Gd$_{2}$Ru$_{3}$Al in R$\bar{3}$m
functional: DFT (r2SCAN)
site magnetic moment (max.): 7.25 Bohr magnetons
magnetisation μ$_{0M}$: 1.30 T
spin polarization ratio at the Fermi energy (absolute value): 10 %